DFT results

Cs4BeAsP (R3m) was studied in PBEsol, where its formation energy from the elements equals -0.38 eV atom⁻¹.